Calculated properties

Si(110) slab with H atoms on the remaining surface sites, band of the bend of SiH bonded to two Cl and Si (the lower in wavenumber of 2 such; one mode per cell) at the reacting site after the step SiHCl3(g) → SiHCl2* + Cl* (at two bonded surface atoms (bare Si and bare Si)), A_cell = 1.3 nm²
functional: r2SCAN+rVV10
remark: not checked against measurements; this method's intensities are noisy on Si and Ge, and weak ones by twofold or more; the product may have lower forms
per-cell infrared absorption intensity for light polarized normal to the surface: 60 km/mol

amorphous SiO2 surface with 4.1 OH groups per nm², band of the C-H stretch of CH bonded to two C (5 modes per cell) at the reacting site after the step O-H* + SiPh(OMe)3 → O-SiPh(OMe)2* + MeOH, A_cell = 1.5 nm²
functional: rev-vdW-DF2
remark: not checked against measurements; one small patch, and a learned potential made the glass; the product may have lower forms
per-cell infrared absorption intensity for light polarized normal to the surface: 1.6 km/mol